DFT results

Gd3Co13Ni2 (P6/mmm)
functional: r2SCAN meta-GGA
net magnetic moment μ: 0.00 Bohr magnetons per atom

Li4BN2(N3) (Cmmm)
functional: r2SCAN meta-GGA
net magnetic moment μ: 0.00 Bohr magnetons per atom

Li2FeO3 (C2)
functional: r2SCAN meta-GGA
net magnetic moment μ: 0.00 Bohr magnetons per atom

MnFeF6 (C2/c)
functional: r2SCANh
net magnetic moment μ: 0.00 Bohr magnetons per atom

GeBrF3 (Cmc21)
functional: rev-vdW-DF2
net magnetic moment μ: 0.00 Bohr magnetons per atom

K3FeF6 (I4/m)
functional: r2SCAN+U
remark: the magnetic order is undecided
net magnetic moment μ: 0.50 Bohr magnetons per atom

LaTiGe3 (P63/mmc)
functional: r2SCAN meta-GGA
net magnetic moment μ: 0.00 Bohr magnetons per atom

Cs5MnO4 (P-1)
functional: r2SCAN meta-GGA
net magnetic moment μ: 0.00 Bohr magnetons per atom

ScMn3B2 (P6/mmm)
functional: r2SCAN meta-GGA
net magnetic moment μ: 1.03 Bohr magnetons per atom

KCu4Se3 (P4/mmm)
functional: r2SCAN meta-GGA
net magnetic moment μ: 0.00 Bohr magnetons per atom

MnRh2O4 (Fd-3m)
functional: r2SCAN+U
net magnetic moment μ: 0.00 Bohr magnetons per atom

Sc4Be3Ge4 (P3m1)
functional: r2SCAN meta-GGA
net magnetic moment μ: 0.00 Bohr magnetons per atom

Ag4Cr5S10 (C2/m)
functional: r2SCAN+rVV10
net magnetic moment μ: 0.42 Bohr magnetons per atom

Rb2GeO3 (P-1)
functional: r2SCAN+U
net magnetic moment μ: 0.00 Bohr magnetons per atom

Co3Be2Si (Fd-3m)
functional: r2SCAN meta-GGA
remark: the magnetic order is undecided
net magnetic moment μ: 0.70 Bohr magnetons per atom

Ba4Bi2O (I4mm)
functional: r2SCAN meta-GGA
net magnetic moment μ: 0.00 Bohr magnetons per atom

Fe9S8 (Fm-3m)
functional: r2SCAN meta-GGA
net magnetic moment μ: 0.00 Bohr magnetons per atom

HfNiIr2 (Cmcm)
functional: r2SCAN meta-GGA
net magnetic moment μ: 0.00 Bohr magnetons per atom

Ba2PuTaO6 (Fm-3m)
functional: r2SCAN meta-GGA
remark: the magnetic order is undecided
net magnetic moment μ: 0.50 Bohr magnetons per atom

EuB4O6F2 (P-3)
functional: r2SCAN meta-GGA
remark: the magnetic order is undecided
net magnetic moment μ: 0.54 Bohr magnetons per atom

Ti2VIn (P42/mmc)
functional: DFT (PBE)
net magnetic moment μ: 0.00 Bohr magnetons per atom

LaZnBiSb (P4/nmm)
functional: r2SCAN meta-GGA
net magnetic moment μ: 0.00 Bohr magnetons per atom

EuNbO2N (Pmc21)
functional: r2SCAN meta-GGA
net magnetic moment μ: 0.00 Bohr magnetons per atom

Ti6HgTlN2 (Fm-3m)
functional: r2SCAN meta-GGA
net magnetic moment μ: 0.00 Bohr magnetons per atom